Calculated properties

Within LDA, Al5Cu3NiCo in No. 99 is found to have a magnetic moment per atom of 0.0 μB/atom.
MnSbS2Cl in No. 62 was studied in HSE06 (remark: not the ground state), where its magnetic moment per atom equals 1.0 μB/atom.
MoWP2O8F2 in P-1 was studied in HSE06, where its magnetic moment per atom equals 0.1 μB/atom.
Within r2SCAN, the (010) surface of Zn6Cu2Mn in No. 12 (thickness t = 3.8 Å) (remark: not the ground state) is found to have a magnetic moment per atom of 0.5 μB/atom.
Co2RuMgC in No. 123 was studied in r2SCAN, where its magnetic moment per atom equals 0.4 μB/atom.
Within WC, Zr3Co3Zn2Hg in Amm2 is found to have a magnetic moment per atom of 0.0 μB/atom.
Within HSE12, the (10-11) surface of karelianite (V2O3) (thickness t = 6.0 Å) is found to have a magnetic moment per atom of 0.8 μB/atom.
VAgSrTe3 in No. 11 was studied in mBEEF, where its magnetic moment per atom equals 0.3 μB/atom.
The (11-20) surface of RuCo3Cu in R3m (7.6 Å film) was studied in r2SCAN, where its magnetic moment per atom equals 1.2 μB/atom.
Within PBEsol, Co2Pd3Ni in P1 is found to have a magnetic moment per atom of 0.9 μB/atom.
The (10-10) surface of Mo2FeKO8 in No. 164 (thickness t = 14.8 Å) was studied in r2SCAN+rVV10, where its magnetic moment per atom equals 0.4 μB/atom.
The (110) surface of VIrCuGa in F-43m (14.7 Å film) was studied in PBEsol, where its magnetic moment per atom equals 0.1 μB/atom.